Computed values

MgTlH3 (magnesium thallium hydride) (space group Pm-3m)
functional: PBE
me*: 0.25 mₑ

In3AlP4 (indium aluminum phosphide) (space group Cm)
functional: revPBE
me*: 0.09 mₑ

SiGeC6 (space group P-4m2), 1/1 SL
functional: PBE
me*: 0.50 mₑ

Sr2CuO2Br (space group R-3m)
functional: LDA
remark: doubtful
me*: 0.95 mₑ

Zn2SSe (space group P3m1)
functional: rev-vdW-DF2
me*: 0.13 mₑ

Ca2SrMgSi2 (calcium strontium magnesium silicide) (space group Pmc21), 1/1 SL
functional: LDA
remark: doubtful: the gap is so narrow that the bands may be inverted
me*: 0.67 mₑ

LiCuClBr (space group Pm), 1/1 SL
functional: LDA
me*: 0.28 mₑ

MoWSSe3 (space group P3m1), 1/1 SL
functional: r²SCAN+rVV10
me*: 0.52 mₑ

YScO3 (yttrium scandium oxide) (space group P63/mmc)
functional: LDA
me*: 0.91 mₑ

SrBaHfSnO6 (space group P4/mmm), 2/2 SL
functional: LDA
me*: 0.36 mₑ

BaSrTi2O6 (barium strontium titanium oxide) (space group Pmma), 2/2 SL
functional: GLLB-SC
me*: 0.76 mₑ

MoWO6 (space group P21/m), 2 + 2 superlattice
functional: r²SCAN
remark: doubtful
me*: 0.26 mₑ